Relaxed structures from a DFT study of Ge on As's site in InAl3As4 (P-43m)

They can include metastable forms and reference structures, such as a clean host or a free molecule. Learned potentials proposed many of the starting structures, and made any amorphous part.

A periodic cell (Al18As23GeIn6, charge +3, net moment 2 μB), relaxed in HSE06 with forces of up to 0.11 eV/Å left:
48
Lattice="-5.7807 -5.7807 5.7807 -5.7807 5.7807 5.7807 -5.7807 0 -11.5614" pbc="T T T"
As -7.31 -1.514 -10.004
As -7.348 1.46 -7.241
Al -8.521 -2.736 -5.991
In -5.748 0.012 -5.814
Al -8.703 2.872 -5.745
As -10.072 1.48 -4.29
As -7.291 -1.535 -4.232
Ge -9.644 -3.85 -3.833
Al -8.664 0.044 -2.903
Al -2.898 -0.013 -2.898
Al -11.528 2.874 -2.925
Al -5.765 2.855 -2.874
Al -11.802 -2.742 -2.744
As -13.036 1.476 -1.568
As -7.291 -4.233 -1.533
As -9.998 -1.55 -1.547
As -15.783 -1.504 -1.52
As -4.265 -1.505 -1.509
As -7.277 1.495 -1.509
As -10.075 4.219 -1.471
Al -8.673 -2.915 0.043
In -11.585 0.007 -0.001
In -5.789 -0.021 -0.017
Al -8.639 2.855 0.012
As -10.067 -4.302 1.514
As -13.02 -1.562 1.47
As -7.295 -1.504 1.494
As -10.027 1.459 1.478
As -4.305 1.504 1.476
As -7.299 4.277 1.505
Al -5.794 -2.879 2.852
Al -8.65 -0.006 2.893
Al -2.938 0.035 2.858
Al -11.487 2.866 2.87
Al -5.79 2.881 2.871
Al -14.29 -0.207 3.036
As -10.052 -1.51 4.241
As -4.319 -1.473 4.236
As -7.311 -4.216 4.257
As -7.287 1.518 4.269
In -6.033 5.547 5.533
Al -8.723 -2.883 5.786
In -11.537 -0.073 5.787
In -5.798 0.018 5.764
Al -8.681 2.88 5.762
As -7.337 -1.463 7.246
As -10.103 1.526 7.249
Al -8.717 0.046 8.622

A periodic cell (Al18As23GeIn6, charge +2, net moment 1 μB), relaxed in HSE06:
48
Lattice="-5.7807 -5.7807 5.7807 -5.7807 5.7807 5.7807 -5.7807 0 -11.5614" pbc="T T T"
As -7.318 -1.496 -9.991
As -7.363 1.485 -7.23
Al -8.559 -2.853 -5.911
In -5.764 0.02 -5.803
Al -8.703 2.885 -5.74
As -7.285 -1.499 -4.288
As -10.074 1.484 -4.293
Ge -9.852 -4.01 -4.036
Al -8.682 0.007 -2.911
Al -2.91 0.003 -2.906
Al -11.524 2.882 -2.919
Al -5.778 2.862 -2.888
Al -11.747 -2.872 -2.834
As -10.067 -1.533 -1.557
As -13.018 1.491 -1.57
As -7.313 -4.224 -1.549
As -15.79 -1.471 -1.504
As -4.278 -1.487 -1.507
As -7.3 1.499 -1.517
As -10.071 4.26 -1.494
Al -8.699 -2.874 -0.001
In -11.552 0.002 -0.023
In -5.798 0.008 -0.011
Al -8.661 2.872 0.005
As -10.06 -4.273 1.492
As -13.017 -1.54 1.464
As -7.309 -1.486 1.486
As -10.064 1.498 1.486
As -4.308 1.523 1.494
As -7.3 4.295 1.497
Al -5.798 -2.851 2.854
Al -8.677 0.021 2.88
Al -2.949 0.038 2.898
Al -11.531 2.912 2.861
Al -5.806 2.905 2.886
Al -14.323 -0.157 2.965
As -10.071 -1.494 4.241
As -7.324 -4.198 4.256
As -4.302 -1.505 4.269
As -7.291 1.518 4.279
In -6.027 5.601 5.571
Al -8.731 -2.852 5.789
In -11.564 -0.029 5.763
In -5.799 0.001 5.77
Al -8.685 2.901 5.763
As -7.336 -1.473 7.265
As -10.105 1.537 7.254
Al -8.694 0.056 8.625

A periodic cell (Al18As23GeIn6, charge +1, net moment 2 μB), relaxed in HSE06 with forces of up to 0.11 eV/Å left:
48
Lattice="-5.7807 -5.7807 5.7807 -5.7807 5.7807 5.7807 -5.7807 0 -11.5614" pbc="T T T"
As -7.292 -1.496 -10.027
As -7.333 1.485 -7.243
Al -8.573 -2.901 -5.86
In -5.771 0.003 -5.786
Al -8.689 2.885 -5.76
As -7.279 -1.512 -4.276
As -10.059 1.49 -4.285
Ge -10.021 -4.184 -4.225
Al -8.678 -0.009 -2.9
Al -2.884 -0.008 -2.888
Al -11.533 2.886 -2.917
Al -5.773 2.868 -2.886
Al -11.669 -2.899 -2.849
As -13.016 1.484 -1.557
As -7.286 -4.241 -1.513
As -15.813 -1.484 -1.496
As -10.062 -1.527 -1.527
As -4.27 -1.497 -1.502
As -7.289 1.492 -1.512
As -10.058 4.278 -1.512
Al -8.685 -2.881 0.006
In -11.542 -0.004 -0.014
In -5.778 0.006 0.002
In -0.054 -0.017 -0.036
Al -8.655 2.881 -0.003
As -10.046 -4.285 1.508
As -13.029 -1.53 1.477
As -7.293 -1.493 1.497
As -10.052 1.505 1.494
As -4.282 1.514 1.514
As -7.285 4.281 1.501
Al -5.79 -2.878 2.871
Al -14.349 -0.078 2.929
Al -8.671 0.011 2.886
Al -2.914 0.004 2.901
Al -11.535 2.901 2.88
Al -5.79 2.901 2.9
As -7.298 -4.241 4.272
As -10.059 -1.503 4.258
As -4.286 -1.527 4.281
As -7.282 1.505 4.28
Al -8.7 -2.876 5.783
In -11.553 -0.016 5.773
In -5.785 -0.01 5.778
Al -8.661 2.901 5.77
As -7.311 -1.497 7.273
As -10.066 1.526 7.27
Al -8.68 0.016 8.646

A periodic cell (Al18As23GeIn6, charge +1), relaxed in DD-RSH-CAM with forces of up to 0.16 eV/Å left:
48
Lattice="-5.7807 -5.7807 5.7807 -5.7807 5.7807 5.7807 -5.7807 0 -11.5614" pbc="T T T"
As -7.311 -1.503 -9.981
As -7.335 1.505 -7.251
Al -8.651 -2.863 -5.875
In -5.757 0.013 -5.796
Al -8.672 2.883 -5.737
As -7.292 -1.5 -4.308
As -10.065 1.493 -4.283
Ge -9.905 -4.126 -4.133
Al -11.714 -2.897 -2.923
Al -5.792 -2.883 -2.914
Al -8.669 -0.005 -2.914
Al -2.898 0.002 -2.897
Al -11.522 2.879 -2.884
Al -5.771 2.866 -2.889
As -10.069 -1.55 -1.58
As -7.317 -4.27 -1.55
As -15.78 -1.468 -1.486
As -4.283 -1.5 -1.516
As -13.04 1.51 -1.544
As -7.295 1.499 -1.511
As -10.046 4.239 -1.471
Al -8.679 -2.886 -0.031
In -11.561 -0.017 -0.03
In -5.786 0.011 -0.005
Al -8.665 2.865 0.021
As -10.04 -4.261 1.493
As -13.021 -1.538 1.492
As -7.313 -1.487 1.482
As -10.075 1.493 1.495
As -4.295 1.538 1.501
As -7.29 4.293 1.505
Al -5.791 -2.845 2.852
Al -14.444 -0.11 2.884
Al -8.682 0.016 2.883
Al -2.93 0.048 2.901
Al -5.803 2.92 2.901
As -4.297 -1.477 4.24
As -7.309 -4.194 4.269
As -10.073 -1.489 4.253
As -7.297 1.526 4.276
In -5.965 5.66 5.655
Al -8.722 -2.84 5.785
In -11.581 0.009 5.752
In -5.791 0.009 5.767
Al -8.683 2.905 5.774
As -7.345 -1.452 7.262
As -10.095 1.527 7.267
Al -8.68 0.062 8.646

A periodic cell (Al18As23GeIn6, charge -1), relaxed in DD-RSH-CAM:
48
Lattice="-5.7807 -5.7807 5.7807 -5.7807 5.7807 5.7807 -5.7807 0 -11.5614" pbc="T T T"
As -7.294 1.516 -7.294
Al -8.689 -2.904 -5.775
In -11.553 -0.017 -5.781
In -5.774 0.009 -5.807
Al -8.675 2.889 -5.79
In -11.5 -5.727 -5.731
Ge -10.035 -4.253 -4.256
As -7.273 -1.488 -4.296
As -10.054 1.505 -4.279
Al -11.55 -2.902 -2.915
Al -5.8 -2.882 -2.887
Al -8.671 -0.009 -2.894
Al -2.886 0.001 -2.9
Al -11.565 2.888 -2.901
Al -5.772 2.878 -2.907
As -7.283 -4.292 -1.502
As -10.072 -1.487 -1.496
As -4.273 -1.509 -1.511
As -13.064 1.514 -1.517
As -7.284 1.503 -1.511
As -10.047 4.253 -1.5
Al -8.667 -2.88 -0.019
In -11.576 0.011 0.008
In -5.776 0 -0.003
Al -8.68 2.873 0.006
As -10.041 -4.278 1.487
As -13.061 -1.523 1.509
As -7.288 -1.501 1.503
As -10.065 1.507 1.525
As -4.265 1.51 1.489
As -7.286 4.264 1.5
Al -5.789 -2.885 2.9
Al -14.477 -0.001 2.869
Al -8.673 0.001 2.894
Al -2.875 0.001 2.869
Al -5.773 2.883 2.884
As -4.259 -1.494 4.25
As -7.283 -4.296 4.271
As -10.059 -1.51 4.27
As -7.281 1.501 4.275
As -4.295 4.269 4.271
Al -8.655 -2.888 5.766
In -11.556 0.004 5.787
Al -8.67 2.886 5.785
As -7.301 -1.495 7.292
As -10.06 1.511 7.296
As -7.278 4.274 7.259
Al -8.68 0 8.681

A periodic cell (Al18As23GeIn6, net moment 1 μB), relaxed in DD-RSH-CAM:
48
Lattice="-5.7807 -5.7807 5.7807 -5.7807 5.7807 5.7807 -5.7807 0 -11.5614" pbc="T T T"
As -7.285 -1.502 -10.026
As -7.307 1.506 -7.268
Al -8.666 -2.887 -5.834
In -5.76 0.002 -5.796
Al -8.663 2.883 -5.759
As -7.283 -1.501 -4.301
As -10.053 1.499 -4.278
Ge -9.981 -4.217 -4.221
Al -11.634 -2.904 -2.921
Al -5.792 -2.887 -2.901
Al -8.666 -0.01 -2.902
Al -2.883 -0.001 -2.89
Al -11.537 2.881 -2.886
Al -5.762 2.869 -2.894
As -7.293 -4.283 -1.521
As -15.808 -1.491 -1.491
As -10.067 -1.526 -1.54
As -4.273 -1.509 -1.512
As -13.042 1.506 -1.527
As -7.283 1.498 -1.509
As -10.038 4.245 -1.485
Al -8.67 -2.887 -0.023
In -11.558 -0.011 -0.011
In -5.774 0.003 -0.002
In -0.037 -0.016 -0.014
Al -8.664 2.869 0.014
As -10.034 -4.276 1.495
As -13.03 -1.535 1.503
As -7.293 -1.498 1.494
As -10.062 1.498 1.509
As -4.278 1.524 1.502
As -7.282 4.278 1.507
Al -5.783 -2.87 2.879
Al -14.448 -0.061 2.876
Al -8.671 0.006 2.888
Al -2.898 0.025 2.89
Al -5.783 2.905 2.902
As -4.276 -1.484 4.246
As -7.289 -4.245 4.278
As -10.058 -1.5 4.265
As -7.284 1.511 4.28
Al -8.686 -2.865 5.781
In -11.563 0.003 5.77
In -5.776 -0.006 5.778
Al -8.666 2.899 5.782
As -7.323 -1.472 7.28
As -10.071 1.518 7.278
Al -8.676 0.033 8.667

A periodic cell (Al18As23GeIn6, charge +3, net moment 2 μB), relaxed in DD-RSH-CAM with forces of up to 0.10 eV/Å left:
48
Lattice="-5.7807 -5.7807 5.7807 -5.7807 5.7807 5.7807 -5.7807 0 -11.5614" pbc="T T T"
As -7.307 -1.509 -10
As -7.35 1.459 -7.24
Al -8.526 -2.743 -5.99
In -5.746 0.008 -5.812
Al -8.703 2.872 -5.746
As -10.073 1.484 -4.289
As -7.292 -1.536 -4.234
Ge -9.656 -3.862 -3.846
Al -8.666 0.043 -2.905
Al -2.893 -0.011 -2.891
Al -11.531 2.874 -2.922
Al -5.765 2.854 -2.875
Al -11.805 -2.751 -2.751
As -9.999 -1.557 -1.555
As -13.039 1.474 -1.568
As -7.295 -4.236 -1.535
As -15.779 -1.501 -1.516
As -4.263 -1.508 -1.512
As -7.28 1.495 -1.51
As -10.072 4.214 -1.473
Al -8.676 -2.918 0.04
In -11.582 0.001 -0.006
In -5.788 -0.023 -0.018
Al -8.638 2.855 0.015
As -10.064 -4.303 1.518
As -13.021 -1.564 1.471
As -7.301 -1.505 1.492
As -10.027 1.46 1.479
As -4.304 1.508 1.479
As -7.299 4.28 1.507
Al -5.797 -2.878 2.851
Al -8.65 -0.003 2.894
Al -2.939 0.035 2.859
Al -11.491 2.864 2.868
Al -5.789 2.888 2.875
Al -14.296 -0.208 3.029
As -10.051 -1.511 4.236
As -4.317 -1.479 4.232
As -7.309 -4.212 4.264
As -7.286 1.521 4.27
In -6.006 5.573 5.559
Al -8.725 -2.88 5.785
In -11.538 -0.07 5.782
In -5.796 0.014 5.763
Al -8.676 2.886 5.765
As -7.34 -1.463 7.246
As -10.102 1.532 7.249
Al -8.719 0.047 8.62

A periodic cell (Al18As23GeIn6, charge +2, net moment 1 μB), relaxed in DD-RSH-CAM:
48
Lattice="-5.7807 -5.7807 5.7807 -5.7807 5.7807 5.7807 -5.7807 0 -11.5614" pbc="T T T"
As -7.317 -1.494 -9.986
As -7.366 1.486 -7.23
Al -8.565 -2.857 -5.91
In -5.761 0.02 -5.803
Al -8.704 2.886 -5.741
As -7.286 -1.501 -4.289
As -10.072 1.486 -4.291
Ge -9.858 -4.024 -4.045
Al -8.683 0.005 -2.914
Al -2.905 0.004 -2.902
Al -11.525 2.882 -2.918
Al -5.779 2.86 -2.889
Al -11.751 -2.88 -2.842
As -7.316 -4.223 -1.551
As -10.066 -1.54 -1.565
As -13.021 1.492 -1.572
As -15.787 -1.467 -1.502
As -4.275 -1.491 -1.51
As -7.304 1.5 -1.52
As -10.067 4.254 -1.495
Al -8.7 -2.876 -0.002
In -11.553 0 -0.026
In -5.796 0.008 -0.011
Al -8.661 2.871 0.008
As -10.055 -4.272 1.497
As -13.019 -1.543 1.466
As -7.314 -1.487 1.486
As -10.064 1.499 1.487
As -4.305 1.528 1.498
As -7.301 4.293 1.5
Al -5.8 -2.851 2.853
Al -8.677 0.022 2.881
Al -2.951 0.038 2.898
Al -11.532 2.911 2.861
Al -5.804 2.911 2.891
Al -14.329 -0.157 2.962
As -10.07 -1.496 4.237
As -7.323 -4.193 4.258
As -4.3 -1.509 4.264
As -7.293 1.522 4.277
In -6.008 5.622 5.593
Al -8.732 -2.851 5.787
In -11.565 -0.026 5.762
In -5.798 0 5.769
Al -8.68 2.905 5.765
As -7.34 -1.475 7.265
As -10.102 1.543 7.255
Al -8.695 0.056 8.623

A periodic cell (Al18As23GeIn6, charge +1, net moment 2 μB), relaxed in DD-RSH-CAM with forces of up to 0.10 eV/Å left:
48
Lattice="-5.7807 -5.7807 5.7807 -5.7807 5.7807 5.7807 -5.7807 0 -11.5614" pbc="T T T"
As -7.292 -1.497 -10.028
As -7.336 1.486 -7.241
Al -8.575 -2.9 -5.864
In -5.771 0.003 -5.787
Al -8.69 2.886 -5.76
As -7.28 -1.514 -4.276
As -10.058 1.49 -4.285
Ge -10.013 -4.181 -4.219
Al -8.678 -0.011 -2.9
Al -2.884 -0.01 -2.888
Al -11.532 2.887 -2.918
Al -5.772 2.867 -2.886
Al -11.672 -2.898 -2.849
As -13.016 1.485 -1.559
As -7.288 -4.24 -1.515
As -15.814 -1.484 -1.497
As -10.062 -1.529 -1.529
As -4.27 -1.498 -1.503
As -7.29 1.492 -1.513
As -10.057 4.274 -1.51
Al -8.685 -2.88 0.005
In -11.543 -0.004 -0.014
In -5.778 0.007 0.003
In -0.049 -0.013 -0.032
Al -8.655 2.879 -0.001
As -10.045 -4.285 1.509
As -13.029 -1.532 1.478
As -7.294 -1.493 1.498
As -10.052 1.504 1.495
As -4.281 1.517 1.514
As -7.285 4.281 1.501
Al -5.791 -2.877 2.872
Al -14.35 -0.083 2.93
Al -8.671 0.01 2.887
Al -2.914 0.005 2.899
Al -11.535 2.901 2.88
Al -5.79 2.902 2.901
As -7.299 -4.242 4.271
As -10.058 -1.504 4.257
As -4.285 -1.526 4.277
As -7.283 1.505 4.28
Al -8.699 -2.876 5.781
In -11.553 -0.015 5.772
In -5.784 -0.011 5.778
Al -8.661 2.901 5.77
As -7.314 -1.497 7.274
As -10.066 1.529 7.271
Al -8.682 0.016 8.647
